Compound & System & Functional & Maximum Cl–W–F valence angle [°] \\
\hline
gaseous WFCl5 & name: pentachlorofluorotungsten & ωB97X-D3(BJ) & 180 \\